Simulation summary

Crystal	Symmetry	Case	Method	Result
Cd2HgS3 (0 1 0) surface	Cmc2_1	thickness t = 7.2 Å	vdW-DF2	calculated smallest direct gap 1.459 eV
HfZrTiPd2Ni2As4	Pm	-	SG4	volume 16.1 Å³ per atom
HfTiCu2Ge4	P4mm	neutral Hf vacancy, 32-atom cell, from the pure elements	DFT (PBEsol)	formation energy 3.45 eV
Nb3WNi4Ge4	Pm	-	r2SCAN meta-GGA	mean distance from Nb to its 16 nearest neighbours 2.944 Å; mean distance from W to its 16 nearest neighbours 2.932 Å